tetragonal ZnAgTi2 [I4/mmm], spin polarization neglected
functional: r2SCAN
crystallographic density Dx: 6.97 g/cm³
cohesive energy per atom: 3.45 eV per atom
density of states at the Fermi level: 1.17 per eV per atom

orthorhombic OsNi2W [Pmmn]
functional: r2SCAN
crystallographic density Dx: 16.16 g/cm³
formation energy with respect to competing phases: 45 meV per atom
cohesive energy per atom: 6.36 eV per atom
density of states at the Fermi level: 0.78 per eV per atom

hexagonal AgCsTe [P63/mmc]
functional: PBE
crystallographic density Dx: 5.24 g/cm³
formation energy with respect to competing phases: -56 meV per atom
cohesive energy per atom: 2.56 eV per atom

tetragonal TlNa4I5 [I4/m]
functional: r2SCAN+rVV10
crystallographic density Dx: 4.42 g/cm³
formation energy with respect to competing phases: 20 meV per atom
cohesive energy per atom: 2.72 eV per atom

orthorhombic Re2TiEr2Si3 [Cmcm]
functional: PBEsol
crystallographic density Dx: 10.62 g/cm³
density of states at the Fermi level: 0.45 per eV per atom

hexagonal Co2Y2Br [P63/mmc]
functional: r2SCAN
crystallographic density Dx: 5.67 g/cm³
formation energy with respect to competing phases: -1 meV per atom
cohesive energy per atom: 4.52 eV per atom
density of states at the Fermi level: 0.46 per eV per atom

hexagonal Ir3GdSi2 [P6/mmm]
functional: r2SCAN
crystallographic density Dx: 13.48 g/cm³
formation energy with respect to competing phases: 35 meV per atom
cohesive energy per atom: 6.78 eV per atom
density of states at the Fermi level: 0.27 per eV per atom

Mn2CuH5 [Imm2]
functional: r2SCAN
crystallographic density Dx: 5.47 g/cm³
formation energy with respect to competing phases: 97 meV per atom
cohesive energy per atom: 2.70 eV per atom
density of states at the Fermi level: 0.17 per eV per atom

rhombohedral ZnHgCs2F6 [R-3m]
functional: r2SCAN
crystallographic density Dx: 6.36 g/cm³
formation energy with respect to competing phases: 13 meV per atom
cohesive energy per atom: 3.34 eV per atom

tetragonal Al5MoTi4 [P4/mmm]
functional: r2SCAN
crystallographic density Dx: 4.43 g/cm³
cohesive energy per atom: 4.60 eV per atom
density of states at the Fermi level: 0.63 per eV per atom

monoclinic LiAlC2N4 [C2/c]
functional: r2SCAN+rVV10
crystallographic density Dx: 2.43 g/cm³
formation energy with respect to competing phases: 16 meV per atom
cohesive energy per atom: 5.67 eV per atom

monoclinic CdMgB2O5 [Pc]
functional: r2SCAN
crystallographic density Dx: 4.26 g/cm³
cohesive energy per atom: 5.68 eV per atom